Q: What does r²SCAN+rVV10 give for the point defect Hg_Tl (3-fold site) in Tl₃NbO₄ [Imm2] (1 in 12)?
A: The net spin moment of the cell is 1 μB and the largest spin moment on one atom is 0.188 μB.

Q: What does OFR2 give for H substituting for O in cubic BaZrO3 [Pm-3m] (1 in 24) (remark: doubtful)?
A: The net spin moment of the cell is 0.244 μB and the largest spin moment on one atom is 0.042 μB.

Q: What does r²SCAN+rVV10 give for the point defect Cr_Mn in MnS [I-4m2] (1 in 16)?
A: The net spin moment of the cell is 1 μB and the largest spin moment on one atom is 4.237 μB.

Task: estimate the DFT (r2SCAN) result for the neutral point defect Ta_Co in a sheet of PdCo₂Ta₄Se₁₂ (38-atom cell) (remark: doubtful: the moment doesn't fit the electron count, so bands are partly filled on this k-mesh).
Answer: net spin moment of the cell 0.667 μB and largest spin moment on one atom 0.236 μB

Task: estimate the PBEsol+D3 result for the neutral point defect Hᵢ in Engel's salt (KMgH₉C₂O₁₀) (46-atom cell).
Answer: net spin moment of the cell 1 μB and largest spin moment on one atom 0.652 μB

Task: estimate the BEEF-vdW result for the neutral point defect V_Pd in FePt₆Pd [P4/mmm] (32-atom cell) (remark: doubtful).
Answer: net spin moment of the cell 18.39 μB

Task: estimate the DFT (r2SCAN) result for the neutral point defect V_Y in Y₂Sc₂In₃N₇ [C2/m] (42-atom cell) (remark: doubtful: the moment doesn't fit the electron count, so bands are partly filled on this k-mesh).
Answer: net spin moment of the cell 2.28 μB and largest spin moment on one atom 0.378 μB

Q: What does MS-PBEl give for the point defect Bi_Sr in SrO₂ [Cmcm] (1 in 12)?
A: The net spin moment of the cell is 1 μB and the largest spin moment on one atom is 0.324 μB.

Q: What does rVV10 give for a neutral Pt-on-S antisite (next to 3 Mn) in Mn3PtS8 [R-3m] (24-atom cell)?
A: The net spin moment of the cell is 18 μB and the largest spin moment on one atom is 2.902 μB.

Q: What does TASK give for the neutral point defect V_Ga (6-fold site) in Mg₂Ga₃AlO₈ [C2/m] (28-atom cell)?
A: The net spin moment of the cell is 3 μB and the largest spin moment on one atom is 0.559 μB.

Q: What does hybrid DFT (HSE06) give for the neutral point defect Ni_Sc (next to 6 Br) in Sc₇NiBr₁₂ [R-3] (40-atom cell)?
A: The net spin moment of the cell is 1 μB and the largest spin moment on one atom is 0.931 μB.

Q: What does DFT-PBEsol give for the neutral point defect V_Cs (14-fold site) in Cs₂PtP₂ [Cmcm] (30-atom cell) (remark: doubtful)?
A: The net spin moment of the cell is 0.272 μB and the largest spin moment on one atom is 0.041 μB.

Q: What does r²SCAN+D3(BJ) give for the point defect Br_Se (site 1 of 2) in MgGaAlSe₂Te₂ [P1] (1 in 10)?
A: The net spin moment of the cell is 1 μB and the largest spin moment on one atom is 0.253 μB.

Task: estimate the DFT-PBEsol result for a neutral Li interstitial in Ba2UCu2S5 [C2/m] (30-atom cell).
Answer: net spin moment of the cell 7 μB and largest spin moment on one atom 1.914 μB

Q: What does r²SCAN+SOC give for the point defect Ga_Mg (site 1 of 2) in Mg₂SiO₄ [P-3m1] (1 in 12)?
A: The net spin moment of the cell is 0.999 μB, the largest spin moment on one atom is 0.494 μB and the largest orbital moment on one atom, in size is 0.000 μB.

Q: What does r²SCAN-L give for the point defect Bi_Ti (5-fold site) in HfTi₂GeO₈ [Cm] (1 in 6)?
A: The net spin moment of the cell is 1 μB and the largest spin moment on one atom is 0.196 μB.